Calculations on Mn on Ga's site in Ga3AsTe2Se [Cm] with the study of a defect in HSE06 (with r2SCAN+rVV10's lattice and size correction) yield a defect's acceptor level by HSE06, above the valence-band top of 0.31 eV and a defect's deepest level by HSE06, from the nearer band edge of 0.31 eV. Calculations on a Cu antisite on the Se site in CuAsSe [Pbcn] with a hydrogen-like model (on r2SCAN's band mass) (remark: a hydrogen-like estimate) yield a defect's acceptor level by HSE06, above the valence-band top of 0.02 eV and a defect's deepest level by HSE06, from the nearer band edge of 0.02 eV. With the study of a defect in HSE06 (with r2SCAN's lattice and size correction), we obtain for a Cr-on-Sn substitution in Zn₂SnGeAs₄ [I4̄] a defect's acceptor level by HSE06, above the valence-band top of 0.43 eV and a defect's deepest level by HSE06, from the nearer band edge of 0.43 eV. Calculations on a Ba-on-K substitution in KTmBr₄ [C2/c] with the study of a defect in HSE06 (with r2SCAN+rVV10's lattice and size correction) (remark: 4f levels left out) yield a defect's acceptor level by HSE06, above the valence-band top of 5.10 eV, a defect's deepest level by HSE06, from the nearer band edge of 0.70 eV and a dopant donor level below the conduction-band bottom, by HSE06 of 0.70 eV. Calculations on an As-on-Zr substitution in ZrSnO₃ [R3̄] with the study of a defect in HSE06 (with r2SCAN+rVV10's lattice and size correction) yield a defect's acceptor level by HSE06, above the valence-band top of 1.04 eV, a defect's deepest level by HSE06, from the nearer band edge of 1.04 eV and a As's donor level below the conduction-band bottom, by HSE06 of 1.94 eV. Calculations on a Cu-on-Zn substitution in ZnH₂C₄O₄ [C2/c] with the study of a defect in HSE06 (with r2SCAN's lattice and size correction) yield a defect's acceptor level by HSE06, above the valence-band top of 3.98 eV and a defect's deepest level by HSE06, from the nearer band edge of 0.79 eV. Calculations on a Mn-on-Ge substitution in alpha-GeS with the study of a defect in HSE06 (with r2SCAN+rVV10's lattice and size correction) yield a defect's acceptor level by HSE06, above the valence-band top of 1.55 eV and a defect's deepest level by HSE06, from the nearer band edge of 0.14 eV. With the study of a defect in HSE06 (with r2SCAN+rVV10's lattice and size correction), we obtain for Te vacancy in BiInTe [Pnma] a defect's acceptor level by HSE06, above the valence-band top of 0.70 eV and a defect's deepest level by HSE06, from the nearer band edge of 0.31 eV. With the study of a defect in HSE06 (with r2SCAN+rVV10's lattice and size correction), we obtain for an Ag-on-Ga substitution in Cu₂GaAlTe₄ [I4̄] a defect's acceptor level by HSE06, above the valence-band top of 0.16 eV and a defect's deepest level by HSE06, from the nearer band edge of 0.53 eV. Calculations on O on N's site in CaCN2 [R-3m] with the study of a defect in HSE06 (with r2SCAN+rVV10's lattice and size correction) yield a defect's acceptor level by HSE06, above the valence-band top of 3.18 eV, a defect's deepest level by HSE06, from the nearer band edge of 1.77 eV and a dopant donor level below the conduction-band bottom, by HSE06 of 1.77 eV. With the study of a defect in HSE06 (with r2SCAN's lattice and size correction), we obtain for a Ge-on-Si substitution in beta-Si₃N₄ a defect's acceptor level by HSE06, above the valence-band top of 4.73 eV and a defect's deepest level by HSE06, from the nearer band edge of 1.04 eV. Calculations on Nb on Zr's site in ZrO2 [Pca21] with the study of a defect in HSE06 (with r2SCAN's lattice and size correction) yield a defect's acceptor level by HSE06, above the valence-band top of 4.25 eV, a defect's deepest level by HSE06, from the nearer band edge of 1.81 eV and a dopant donor level below the conduction-band bottom, by HSE06 of 1.81 eV.